amorphous InGaZnO₄ with an amorphous Al₂O₃ overlayer, Al atom (bonded to 4 O at 1.76 to 2.19 Å and 1 S at 2.16 Å; bonded to the added S; 3.1 Å into the amorphous Al2O3 from the interface) at an O vacancy with added S (charge 0; 5.3 Å into the amorphous Al2O3 from the interface) in a stack by HSE06 (remark: one small model of the interface) → intrinsic-atomic-orbital (IAO) charge of Al (ground state) 1.15 e